sodium silver gold selenide Na<sub>2</sub>AgAuSe<sub>2</sub> (P-6m2, No. 187) / DFT (PBEsol) (remark: without LO-TO splitting) / highest-frequency Γ mode without LO–TO splitting 184 cm^-1
intermetallic Au<sub>3</sub>In<sub>4</sub> (C2/m, No. 12) / SevenNet-0 (machine-learned potential) (remark: without LO-TO splitting) / highest-frequency Γ mode without LO–TO splitting 112 cm^-1
intermetallic CoNi<sub>5</sub> (P-62m, No. 189) / PET-OMat-S (machine-learned potential) (remark: without LO-TO splitting) / highest-frequency Γ mode without LO–TO splitting 291 cm^-1
Rb4IrS4 (C2/m) / r2SCAN meta-GGA (remark: not the ground state; without LO-TO splitting) / highest-frequency Γ mode without LO–TO splitting 376 cm^-1
BaPtPb (P213) / PET-MAD-S 1.6 (machine-learned potential) (remark: without LO-TO splitting) / highest-frequency Γ mode without LO–TO splitting 148 cm^-1
LiNaSO<sub>4</sub> (I-4, No. 82) / MACE-MPA-0 (machine-learned potential) (remark: without LO-TO splitting) / highest-frequency Γ mode without LO–TO splitting 1034 cm^-1
PbGe8C (R3m) / MACE-MPA-0 (machine-learned potential) (remark: without LO-TO splitting) / highest-frequency Γ mode without LO–TO splitting 463 cm^-1
intermetallic NbCu<sub>6</sub>Al<sub>5</sub> (Cmmm, No. 65) / PET-MAD-S 1.6 (machine-learned potential) (remark: doubtful: it relaxed to a cell whose proportions differ from the given one's by over 8%; without LO-TO splitting) / highest-frequency Γ mode without LO–TO splitting 380 cm^-1
Fe2GaSi (P4/mmm) / MACE-MPA-0 (machine-learned potential) (remark: without LO-TO splitting) / highest-frequency Γ mode without LO–TO splitting 293 cm^-1
zirconium niobium germanide ZrNbGe (P4/nmm, No. 129) / MACE-MPA-0 (machine-learned potential) (remark: without LO-TO splitting) / highest-frequency Γ mode without LO–TO splitting 263 cm^-1
zirconium vanadium indium carbide Zr<sub>3</sub>VIn<sub>2</sub>C<sub>2</sub> (P3m1, No. 156) / SevenNet-l3i5 (machine-learned potential) (remark: without LO-TO splitting) / highest-frequency Γ mode without LO–TO splitting 516 cm^-1
Cu<sub>2</sub>Si<sub>2</sub>PBi<sub>3</sub> (C2, No. 5) / PET-MAD-S 1.6 (machine-learned potential) (remark: without LO-TO splitting) / highest-frequency Γ mode without LO–TO splitting 432 cm^-1
intermetallic FeNiAu<sub>2</sub> (P4mm, No. 99) / DFT (PBEsol) (remark: without LO-TO splitting) / highest-frequency Γ mode without LO–TO splitting 233 cm^-1
intermetallic CaTiIrGa (F-43m, No. 216) / PET-OMAD-S (machine-learned potential) (remark: without LO-TO splitting) / highest-frequency Γ mode without LO–TO splitting 270 cm^-1
intermetallic CdHf<sub>2</sub>Mo (P4/mmm, No. 123) / DFT (PBEsol) (remark: without LO-TO splitting) / highest-frequency Γ mode without LO–TO splitting 197 cm^-1
C18H10Br2N2O4 (P21/c), at 2 GPa / rVV10 (remark: doubtful: the cell's symmetry or starting geometry may have kept it from a lower structure; without LO-TO splitting) / highest-frequency Γ mode without LO–TO splitting 3180 cm^-1